formula & symmetry & system & method & remark & strain normal to the plane (at 22.8% shear strain) [%] & strain normal to the plane (at 24.5% shear strain) [%] \\
\hline
ZrO2 & P42/nmc & tetragonal structure, in shear on (010) along [100], other stresses relaxed & r2SCAN meta-GGA & past the first instability in r2SCAN & 7.2 & 8.3 \\